First-principles data

crystal & space group & case & functional & remark & result \\
\hline
gaseous TiCl3(NEt2) & - & - & PBE0-D3(BJ) & - & dipole moment of the molecule, μ 4.53 D; ε$_{HOMO}$ -7.56 eV; calculated ΔE$_{HOMO}$-LUMO 4.82 eV; zero-point vibrational correction 376.6 kJ/mol; entropy at 298 K and standard pressure 488 J/(mol K); harmonic vibrational frequency of the most intense IR band 488 cm⁻¹ \\
bixbyite In$_{2}$O$_{3}$ & Ia-3 & point defect $\mathrm{F_{i}}$, most stable configuration of each charge state & HSE06 & not checked against measurements & V$_{rel}$ (q = 0) 8.3 Å3 \\
an isolated pair of neutral H and Ga atoms & - & lowest electronic state found, relative to the separate atoms & scalar-relativistic CCSD(T) & not checked against measurements & interaction potential at an internuclear distance of 1.2 Å -0.889 eV; interaction potential at an internuclear distance of 1.3 Å -1.911 eV \\
bare RuAl(110) & - & N atom (in C2H5N; bonded to 2 C, and to Al and Ru of the surface) of reacted Ta(NMe2)5 (split into C8H24N4Ta (on Al and Ru), C2H5N (on Al and Ru) and H (on Ru)), coverage 1.00 per nm² & RPBE ΔSCF on r2SCAN+rVV10 geometries & its lab check passed, but had no case like this; other products may be lower & N 1s core-level binding energy (CLBE, Fermi-level reference, aligned to one measured peak) 398.86 eV \\
calcium–mercury neutral-atom pair in isolation & - & lowest electronic state found, relative to the separated-atom limit & scalar-relativistic ωB97M-V & not checked against measurements & interaction potential at an internuclear distance of 0.7 Å 719.1 eV; interaction potential at an internuclear distance of 0.8 Å 429.8 eV; interaction potential at an internuclear distance of 0.9 Å 266.9 eV; interaction potential at an internuclear distance of 1 Å 171.7 eV; interaction potential at an internuclear distance of 1.1 Å 113.4 eV; interaction potential at an internuclear distance of 1.2 Å 76.31 eV \\
substitutional Au on the Se site in freestanding 2H-WSe$_{2}$ monolayer & - & - & HSE06 & such sites, shapes and spins missed their lab check & net spin magnetic moment (q = +1) 0.0 Bohr magnetons; nearest-neighbour Au–W distance in charge state +1 2.74 Å; Bader net charge on gold in charge state +1 -0.25 e; net spin magnetic moment (q = 0) 1 Bohr magnetons; nearest-neighbour Au–W distance in charge state 0 2.71 Å; Bader net charge on gold in charge state 0 -0.30 e \\
SiH$_{2}$N(CH$_{3}$)$_{2}$(a) → N(CH$_{3}$)$_{2}$(a) + SiH$_{2}$(a) at the Si-terminated TaSi$_{2}$(10-12) surface & - & - & rev-vdW-DF2 & not checked against measurements & reaction energy for separately adsorbed reactants and products -0.14 eV \\
silicon dangling bond with two N neighbors and one O neighbor, near the interface between Si(001) and Si$_{4}$O$_{5}$N$_{2}$ & - & 1.9 Å into the amorphous Si4O5N2 from interface 1, total charge 0, reaction: Si-H + H′2 → Si-H′ + HH′ & HISS & one path at one site in one model; not checked against measurements & energy of the initial state with respect to a lone neutral passivated site and a free H$_{2}$ molecule 0.01 eV; E$_{TS}$ − [E(neutral passivated site) + E(H$_{2}$, gas)] 2.93 eV; energy of the reaction end point, taking the isolated charge-neutral passivated site plus H$_{2}$(g) as zero -0.01 eV \\
cubic Rb$_{2}$SbBr$_{6}$ & Fm-3m & r2SCAN-optimized geometry & PBEsol & without dispersion, so weakly bound layers or chains may lie too far apart & average carrier speed at the Fermi level 2.68 ×10⁵ m/s \\
cubic TaC & Fm-3m & Pt diffusing interstitially & RPBE on r2SCAN geometries & not checked against measurements & barrier to long-range 3D migration 2.74 eV; formation energy of the highest transition state for Pt migration, referenced to bulk Pt 11.17 eV; energy cost of the true interstitial over the most stable form, where it replaces a host atom on its site 0.89 eV; activation energy for migration as a true interstitial, with no stop on a host atom's site 1.86 eV \\
selenium–rhenium neutral-atom pair in isolation & - & lowest electronic state found, relative to the separated-atom limit & scalar-relativistic PBE0 & not checked against measurements & interaction potential at an internuclear distance of 0.35 Å 8722.8 eV; interaction potential at an internuclear distance of 0.4 Å 5954.4 eV; interaction potential at an internuclear distance of 0.45 Å 4197.8 eV; interaction potential at an internuclear distance of 0.5 Å 3010.8 eV; interaction potential at an internuclear distance of 0.6 Å 1573.0 eV; interaction potential at an internuclear distance of 0.7 Å 873.5 eV \\
gas-phase reaction SiF3CH3 → SiF2CH2 + HF & - & - & r2SCAN+rVV10//PBE0-D3(BJ) & not checked against measurements & enthalpy of reaction at 298 K 442.4 kJ/mol \\